Simulation summary

[DFT-r2SCAN] SrLaCu4 in P6/mmm, interstitial H: H binding energy (one added atom) = 0.45 eV, volume change on inserting one H atom = 3.1 Å^3, total magnetic moment of the cell with one extra H atom relative to the pristine cell = 0.00 μB
[DFT-r2SCAN] YRhIrSi2 in P4/nmm, interstitial H: H binding energy (one added atom) = -0.56 eV, volume change on inserting one H atom = 1.8 Å^3, total magnetic moment of the cell with one extra H atom relative to the pristine cell = 0.00 μB
[DFT-r2SCAN] tetragonal NbSbSi in P4/nmm, hydrogen in an interstitial position: H binding energy (one added atom) = -1.15 eV, volume change on inserting one H atom = 3.7 Å^3, total magnetic moment of the cell with one extra H atom relative to the pristine cell = 0.00 μB
[DFT-r2SCAN] hexagonal Lu5Pt3 in P63/mcm, hydrogen in an interstitial position: H binding energy (one added atom) = 1.00 eV, volume change on inserting one H atom = -1.6 Å^3, total magnetic moment of the cell with one extra H atom relative to the pristine cell = 0.00 μB
[DFT-r2SCAN] tetragonal Rh3Sc2Si5 in P4/mnc, hydrogen in an interstitial position: H binding energy (one added atom) = -0.30 eV, volume change on inserting one H atom = 3.2 Å^3, total magnetic moment of the cell with one extra H atom relative to the pristine cell = 0.00 μB
[BEEF-vdW] YCrB4-type AlB4Er, hydrogen in an interstitial position (remark: 4f moments left out): H binding energy (one added atom) = -1.50 eV, volume change on inserting one H atom = 2.9 Å^3, total magnetic moment of the cell with one extra H atom relative to the pristine cell = 0.00 μB
[DFT-r2SCAN] A-type O3Sm2, hydrogen in an interstitial position (remark: 4f moments left out): H binding energy (one added atom) = -2.25 eV, volume change on inserting one H atom = 9.5 Å^3, total magnetic moment of the cell with one extra H atom relative to the pristine cell = 1 μB
[DFT-PBEsol] ZrPd in P4/nmm, interstitial H: H binding energy (one added atom) = 1.01 eV, volume change on inserting one H atom = 2.6 Å^3, total magnetic moment of the cell with one extra H atom relative to the pristine cell = 0.00 μB
[DFT-r2SCAN] orthorhombic Ni2Si in Pnma, hydrogen in an interstitial position: H binding energy (one added atom) = -0.97 eV, volume change on inserting one H atom = 2.5 Å^3, total magnetic moment of the cell with one extra H atom relative to the pristine cell = 0.00 μB
[BEEF-vdW] tetragonal LaPtSc in I4/mmm, hydrogen in an interstitial position: H binding energy (one added atom) = 0.61 eV, volume change on inserting one H atom = 0.4 Å^3, total magnetic moment of the cell with one extra H atom relative to the pristine cell = 0.00 μB
[DFT-r2SCAN] tetragonal Al8Fe4Sc in I4/mmm, hydrogen in an interstitial position: H binding energy (one added atom) = -0.14 eV, volume change on inserting one H atom = 1.3 Å^3, total magnetic moment of the cell with one extra H atom relative to the pristine cell = -0.70 μB
[DFT-r2SCAN] orthorhombic CaCdPd in Pnma, hydrogen in an interstitial position: H binding energy (one added atom) = 0.17 eV, volume change on inserting one H atom = 3.4 Å^3, total magnetic moment of the cell with one extra H atom relative to the pristine cell = 0.00 μB